DFT results

crystal  space group  case  theory  energy relative to the unstrained cell [meV/atom]  mean in-plane stress, positive in tension [GPa]
monoclinic C5FeO5  C2/c  (100)-plane biaxial strain: +2.4%, cell clamped out of plane  r2SCAN+rVV10  1.248  0.487
trigonal TiSnPtS6  P3m1  (0001)-plane biaxial strain: +1.6%, cell clamped out of plane  rev-vdW-DF2  5.727  2.786